Simulation summary

* the aqueous conversion of [Nb(C4H4O6)(OH)3(H2O)] (distorted octahedral, singlet, ligand bound by 1 alcohol O and 1 carboxyl O, protonated at alcohol O and carboxyl O) to [NbO(C4H5O6)(OH)2(H2O)] (octahedral, singlet, ligand bound by 1 alcohol O and 1 carboxyl O, protonated at alcohol O and carboxyl O ×2), balanced by liquid water; ligand, in any protonation state: L-tartrate: ωB97M-V/SMD//B3LYP-D4 with no outer waters (remark: not checked against measurements) standard Gibbs energy change at 25 °C 14.7 kJ/mol
* clean (110) facet of W, reaction [C2H5O]* + HfCp2Me2 → Me* + [C2H5O]Hf(C5H5)2Me (HfCp2Me2 = bis(cyclopentadienyl)dimethylhafnium) at a full inhibitor layer of ethanol (bound by EtOH → C2H5O* + ½ H2; 6.7 per nm²), less one molecule per cell,, in-plane cell area 1.48 nm², pressure of the gas 10 Pa: transition-state theory on optB88-vdW//r2SCAN+rVV10 (remark: not checked against measurements; a higher saddle may lie on the way; an inhibitor lifts off the surface, over an unknown barrier; from a constrained structure, not a true saddle; includes a rearrangement of the surface; the reference layer relaxed to a lower form; the top may be a constrained point on the way into the layer; with estimated vibrations) Arrhenius activation energy of the reaction from the adsorbed state (250 °C) 2.21 eV, log10 of the rate constant of the reaction from the adsorbed state in s⁻¹ (250 °C) -11.3, log10 of the reverse rate constant in s⁻¹ (250 °C) -11.1, log10 of the reaction probability per collision (250 °C) -22.5
* H-elimination step cyclo[C(CH$_2$CH)CH(O)CHCHCHCH]* → cyclo[C(CHCH)CH(O)CHCHCHCH]* + H* on an Ru(10-11) slab: optB88-vdW//rev-vdW-DF2 (remark: the same calculation in rev-vdW-DF2 missed its lab check) activation barrier from the adsorbed reactant 0.41 eV
* HfO$_2$ in the tetragonal P42/nmc structure with Al replacing 6.25% of the cations, charge-balanced by vacancies on 1.56% of the O sites, polar-phase (111) in-plane lattice, ε$_∥$ = -1%, this phase in its lowest-energy epitaxial orientation, single quasirandom Hf$_{30}$Al$_2$O$_{63}$ supercell: PBEsol (remark: the same calculation in r2SCAN+rVV10 missed its lab check; the tetragonal cell is distorted, and is tetragonal only on average) mean static permittivity (at fixed strain) 27.9, static permittivity normal to the film (at fixed strain, with its fourfold axis at about 55° to the film's normal) 29.4, lowest principal static permittivity (at fixed strain) 20.6, middle principal static permittivity (at fixed strain) 27.9, highest principal static permittivity (at fixed strain) 35.1
* H interstitial in a stack of monoclinic HfO$_2$(010) between two TiN(001) electrodes, in monoclinic HfO$_2$, 4.2 Å from the outermost electrode plane at interface 1, 9.4×10¹³ cm⁻²: r²SCAN (remark: one site in one model; includes another atom's leaving its site) number of Bader electrons that the electrode gains from the defect -0.40, Bader charge of the H atom -0.57 e, length of the H atom's shortest bond, to Hf 1.97 Å
* hexagonal La$_2$O$_3$, oxygen-site vacancy, oxygen site having 4 lanthanum neighbours, mean distance 2.39 Å, excess of spin-up over spin-down worth 0 μB at charge +2 and 1 μB at charge +1, charge +1 relaxed to a metastable form: HSE06 (remark: such values missed their lab check) relaxation energy (charge +2, from the geometry of charge +1) 1.08 eV, Huang Rhys factor (charge +2, from the geometry of charge +1) 40, effective phonon energy (charge +2, along the +2/+1 configuration coordinate) 22 meV, relaxation energy (charge +1, from the geometry of charge +2) 1.12 eV, Huang Rhys factor (charge +1, from the geometry of charge +2) 41, effective phonon energy (charge +1, along the +2/+1 configuration coordinate) 22 meV
* bond scission of adsorbed Zn(C$_2$H$_5$)$_2$F that gives Zn(C$_2$H$_5$)$_2$* and F* on molybdenum (110): optB88-vdW//rev-vdW-DF2 (remark: this method puts whole depositions too far uphill; a bond is so stretched that an adsorbate may be little more than its pieces) reaction energy (each species adsorbed separately) -0.24 eV
* gaseous CH3C(O)NCH2, 10 Pa diluted in 100 Pa N$_2$: unimolecular rate theory on CCSD(T)//PBE0-D3(BJ) (remark: the same calculation in ωB97M-V missed its lab check on main-group rates; faster routes may be missing) log10 of an upper bound on the total one-step unimolecular decomposition rate in s⁻¹ (100 °C) -23.0, log10 of an upper bound on the total one-step unimolecular decomposition rate in s⁻¹ (200 °C) -14.1, log10 of an upper bound on the total one-step unimolecular decomposition rate in s⁻¹ (300 °C) -8.4, log10 of an upper bound on the total one-step unimolecular decomposition rate in s⁻¹ (400 °C) -4.6, temperature at which an upper bound on the total one-step unimolecular decomposition rate reaches 0.01 s⁻¹ 495 °C
* orthorhombic Co$_2$Si: rev-vdW-DF2 (remark: a lower electronic state may exist) highest phonon frequency, without LO-TO splitting 412 cm-1, zero-point energy 0.047 eV/atom, vibrational entropy at 298 K per mole of formula units 70.3 J/(mol K)
* Bi interstitial in a-Al$_2$O$_3$, in the +3 charge state, mean over the most stable site of each cell: r²SCAN (remark: a learned potential made the glass) Bader charge of Bi 1.98 e, net spin moment 0 μB
* Ru on free-standing pristine 1L 1H-MoS$_2$ under +6% biaxial strain (tensile): rev-vdW-DF2 on r2SCAN+rVV10 geometries (remark: not checked against measurements; may not be converged; assumes that the spin changes freely) barrier to pass through the sheet from its deepest site 1.36 eV
* hydrogenated amorphous silicon carbide (SiC:H) with 42% H (modelled as Si40C44H60), one CO molecule, at one cell's lowest site, centred 2.28 Å from the nearest atom of the undisturbed glass, closest contact C to H 2.24 Å: r2SCAN+rVV10 (remark: not checked against measurements; the glass is a bond-switching model; for the intact gas, which may also react with the glass) solution energy (from the free gas, negative if bound) -0.03 eV, zero-point correction to the solution energy 0.04 eV
* NNb [#187], aluminum diffusion via vacancies, occupying the Nb lattice site, associated with a missing Nb atom: r²SCAN (remark: not checked against measurements) solute-vacancy binding energy (positive if they attract) 0.70 eV
* O₂Ge≡Ge• centre near the GeO$_2$/Ge(001) interface, model 2, depth in a-GeO$_2$ = 1.2 Å, relative to interface 1: r²SCAN (remark: one site in one model; a metastable level in HSE06; the same calculation in HSE06 missed its lab check) transition level above valence band of Ge (0/-1) 0.14 eV
* α-quartz O$_2$Si [#154], tin-on-silicon substitution complexed with an oxygen-site vacancy, total magnetic moment 0 μB for q = +2 and 1 μB for q = +1: HSE06 (remark: it has rearranged away from the named sites; one charge is never the lowest (negative U); an unsure charge correction) transition level above valence band (+2/+1) 2.05 eV, transition level below conduction band (+2/+1) 5.77 eV
* the gas-phase dissociative electron attachment e⁻ + AlH(SiMe3) → AlH⁻ + SiMe3: B2GP-PLYP-D3(BJ)//ωB97X-D3(BJ) (remark: not checked against measurements) thermochemical threshold energy at 0 K 1.42 eV